Formula; Case; Functional; Remark; Result
In-Ga-O in the amorphous phase (In:Ga at. ratio 3:1); "O atom (bonded to 2 In and 2 Ga; to 1 In and 2 Ga without the defect; 2.47 Å from the defect) at interstitial H (charge -1; as H on metal; nearest metals Ga at 1.7 Å, In at 2.0 Å, Ga at 2.6 Å, In at 3.6 Å and Ga at 3.7 Å)"; HSE06 on r2SCAN geometries; "such values missed their lab check; a learned potential made the glass; usually not the lowest form at this charge"; quadrupole coupling C_Q of ¹⁷O 3.06 MHz
Ga-Zn-O in the amorphous phase (Ga:Zn at. ratio 2:1); "O atom (bonded to 2 Ga and 1 Zn; 2.65 Å from the defect) at interstitial H (charge +1; as a hydroxyl; nearest metals Ga at 2.4 Å, Zn at 2.5 Å, Ga at 2.6 Å, Ga at 3.0 Å and Ga at 3.1 Å)"; HSE06 on r2SCAN geometries; "such values missed their lab check; a learned potential made the glass"; quadrupole coupling C_Q of ¹⁷O 6.14 MHz
non-crystalline In–Ga–Zn oxide with [In]:[Ga]:[Zn] = 2:3:1; O atom (bonded to 1 In, 1 Ga and 1 Zn at 1.89 to 2.07 Å), defect-free, melt-quenched sample 5; r2SCAN with semicore states; "such values missed their lab check; a learned potential made the glass"; quadrupole coupling C_Q of ¹⁷O 4.84 MHz
Ga-Zn-O in the amorphous phase (Ga:Zn at. ratio 1:2); "O atom (bonded to 1 Ga and 2 Zn; 3.56 Å from the defect) at interstitial H (charge +1; as a hydroxyl; nearest metals Zn at 2.3 Å, Zn at 2.5 Å, Ga at 2.6 Å, Zn at 2.8 Å and Zn at 2.9 Å)"; HSE06 on r2SCAN geometries; "such values missed their lab check; a learned potential made the glass"; quadrupole coupling C_Q of ¹⁷O 4.91 MHz
In-Ga-O in the amorphous phase (In:Ga at. ratio 1:1); "O atom (bonded to 3 Ga; 3.41 Å from the defect) at interstitial H (charge -1; as a hydroxyl; nearest metals Ga at 2.3 Å, Ga at 2.6 Å, In at 2.6 Å, Ga at 2.7 Å and In at 2.7 Å)"; r²SCAN; "such values missed their lab check; a learned potential made the glass; metals trap two of the electrons, and in HSE06 such forms are almost never as stable as charge +1; includes a lasting rearrangement of the glass"; "quadrupole coupling C_Q of ¹⁷O 5.24 MHz; field-gradient asymmetry η 0.02"
In-Zn-O in the amorphous phase (In:Zn at. ratio 2:1); "O atom (bonded to 3 In and 1 Zn; 2.72 Å from the defect) at interstitial H (charge -1; as a hydroxyl; nearest metals Zn at 2.2 Å, In at 2.3 Å, In at 2.4 Å, In at 2.6 Å and Zn at 2.7 Å)"; r²SCAN; "such values missed their lab check; a learned potential made the glass; it may ionize in a larger cell; metals trap two of the electrons, and in HSE06 such forms are almost never as stable as charge +1; includes a lasting rearrangement of the glass"; "quadrupole coupling C_Q of ¹⁷O 2.27 MHz; field-gradient asymmetry η 0.34"
amorphous In-Ga-Zn oxide (In:Ga:Zn = 1:2:1); "O atom (bonded to 2 In, 1 Ga and 1 Zn; 3.45 Å from the defect) at interstitial H (charge +1; as a hydroxyl; nearest metals Ga at 2.4 Å, Zn at 2.6 Å, Ga at 2.7 Å, Ga at 3.3 Å and In at 3.4 Å)"; LAK on r2SCAN geometries; "such values missed their lab check; a learned potential made the glass"; quadrupole coupling C_Q of ¹⁷O 4.41 MHz
Ga-Zn-O in the amorphous phase (Ga:Zn at. ratio 1:5); "O atom (bonded to 1 Ga and 3 Zn; 2.64 Å from the defect) at an O vacancy (charge +2; the missing O was bonded to 4 Zn; nearest metals Zn at 2.1 Å, Zn at 2.4 Å, Zn at 2.5 Å, Zn at 2.5 Å and Zn at 3.0 Å)"; r²SCAN; "such values missed their lab check; a learned potential made the glass"; "quadrupole coupling C_Q of ¹⁷O -0.66 MHz; field-gradient asymmetry η 0.75"